Calculated properties

At the SevenNet-l3i5+D3(BJ) (machine-learned potential) level, rutile germanium dioxide shows an energy relative to the C2/c structure of -104.1 meV/atom. According to DFT (PBE), MoNb2N3 (P-3m1) has a density of states within about 0.4 eV of the Fermi level of 0.609 states/eV per atom.